r2SCAN run on ε-Hf₃N₂ finished: unscreened intraband plasma energy = 3.62 eV, unscreened plasma energy (minimum over polarisation directions) = 3.24 eV, lowest plasmon energy = 18.64 eV, plasmonic figure of merit −ε′/ε″ at 633 nm = 0.07, solar absorptivity of the opaque material = 46 %, visible transmittance T_vis at a film thickness of 10 nm = 32 %